Calculated properties

At the RPBE level, orthorhombic Th5InAs4 [Cmcm] shows a H adsorption energy (RPBE) of 0.14 eV.
At the RPBE level, the (101) orthorhombic MgIrGe surface [Pnma] shows a H adsorption energy (RPBE) of -0.66 eV, a ΔE_OH* (RPBE) of -0.99 eV and a ΔE_H* − ΔE_OH* from RPBE of 0.33 eV.